We ran rSCAN on Nb4CP3 (No. 47) (pressurized to 20 GPa) and found that its calculated band gap is 0.0 eV.